{"formula": "Re4As6Se3(02-21)", "sg": "R3m", "xc": "DFT (r2SCAN)", "E_surf [J/m²]": 1.03}